Simulation summary

With r2SCAN+rVV10, we obtain for a C atom (bonded to 3 H and C) of intact adsorbed EtCOOH on uncovered (111) face of copper (coverage 1.14 per nm²) a bond length C-H of 1.09 Å, a bond length C-C of 1.52 Å and a height above the adsorbate-free surface's top heavy atom of 4.6 Å.
With r2SCAN on r2SCAN+rVV10 geometries, we obtain for a surface N atom (bonded to H and 2 Si, and to In of the adsorbate; 0.8 Å below the adsorbate-free surface's top heavy atom) beside reacted InMe3 (split into C2H6In (on N) and CH3 (on Si)) on amorphous Si3N4 bearing 4.3 NH2 groups and 4.3 NH groups per square nanometer (coverage 0.86 per nm²) (remark: one small patch, and a learned potential made the glass; the surface is metastable, as it has a lower form; other products may be lower) a Bader charge of N (ground state) of -1.89 e and a Bader charge of N (with the core hole, counting its charge) of -1.54 e.